We ran DFT (PBE) on Co4SnP (P-6m2, No. 187) (at 4 GPa) and found that its V/N is 11.9 Å³ per atom.